Calculated properties

We ran rev-vdW-DF2 on a 6-atom Sn nanocluster on the CH<sub>3</sub>-capped Si(111) surface, one CH<sub>3</sub> per top Si atom (most stable configuration found, no reaction with the surface) (remark: the same calculation in r2SCAN+rVV10 missed its lab check; may include a change of the surface itself) and found that its energy to detach one atom as an isolated adatom is 3.19 eV.
When a 4-atom Mn cluster on a free monolayer of MoS2, with one top S in 16 missing (lowest form found, unreacted with the surface) is calculated with r2SCAN+rVV10 (remark: this method missed its lab check; each separated part has a vacancy of its own; rests on an intact structure that is metastable against reacting with the surface; its magnetic state differs between methods; the flat form isn't level), the energy to detach one atom as an isolated adatom is -1.32 eV.